Calculated properties

hydroxylated monoclinic ZrO2(-111), with 4.5 bridging OH per nm², reaction O-H* + GaMe3 → O-GaMe2* + CH4 (first ligand exchange), 1.33 nm² cell / transition-state theory on rev-vdW-DF2//r2SCAN+rVV10 (remark: r2SCAN+rVV10 missed its lab check on barriers) / log10 k (s⁻¹) for barrier crossing from the adsorbed state, 300 °C 5.3 / log10 k (s⁻¹) for barrier crossing from the adsorbed state, 400 °C 6.3
α-cristobalite SiO2(101) with 4.9 single silanols per nm², reaction O-AlMe2* → O-Al(CH2)* + CH4 (hydrogen transfer between ligands; following O-H* + AlMe3 → O-AlMe2* + CH4; the grafted Al is bonded to one O and one OH of the surface), 1.63 nm² cell / transition-state theory on ωB97M-V//r2SCAN+rVV10 with a CCSD(T) cluster correction (remark: not checked against measurements; a lower path may exist) / log10[k(100 °C)/s⁻¹] -32.1 / log10[k(200 °C)/s⁻¹] -22.6 / log10[k(300 °C)/s⁻¹] -16.3 / log10[k(400 °C)/s⁻¹] -11.9
Ge-terminated Si(001)-(2×1), clean apart from the reaction site, with Ge as the top atomic layer, reaction SiH2CH3* → SiH(CH3)* + H* (decomposition of an adsorbed fragment; the group's H moves to a surface Ge atom that is three or more bonds from its site, and its Si atom bonds to a surface Ge atom that is two bonds from its site) at the two atoms of one dimer (Ge-SiH2CH3 and Ge-H), 2.36 nm² surface cell / transition-state theory on r2SCAN+rVV10 (remark: this method missed its lab check on barriers; a state with two lone dangling bonds may have a lower, spin-polarized form; the saddle may be that of another motion) / log10[k(400 °C)/s⁻¹] 1.9 / log10[k(600 °C)/s⁻¹] 4.4 / log10[k(800 °C)/s⁻¹] 5.9 / log10[k(1000 °C)/s⁻¹] 7.0
(110) face of silicon capped with hydrogen atoms, reaction SiCl4(g) + H* → SiCl3* + HCl(g) (exchange with a surface group; the two bonds swap partners) at a surface Si atom, 1.25 nm² surface cell / transition-state theory on ωB97M-V//r2SCAN+rVV10 with a CCSD(T) cluster correction (remark: not checked against measurements; another reaction may be faster) / log10 k (s⁻¹) for barrier crossing from the adsorbed state, 800 °C -1.3 / log10 k (s⁻¹) for barrier crossing from the adsorbed state, 1000 °C 0.9